formula, space group, case, method, atomic volume [Å³ per atom]
HfZrN₂, P4/mmm, at 9 GPa, RPBE, 11.7